formula & space group & theory & density [g cm⁻³] & nearest-neighbor distance averaged over all atoms [Å] & lattice parameter a [Å] & c-axis length [Å] & mean distance between the As site and its first-shell neighbors [Å] \\
\hline
ordered Ga0.5Al0.5As & P63mc, no. 186 & r2SCAN+D3(BJ) & 4.702 & 2.429 & 3.926 & 13.05 & 2.437 \\